1. Au3TaSe4 (space group P-43m, no. 215): PET-OMAD-S (machine-learned potential) bulk modulus B0 35 GPa
2. HfIr2Cu (space group P4/mmm, no. 123): hybrid DFT (HSE06) bulk modulus B0 241 GPa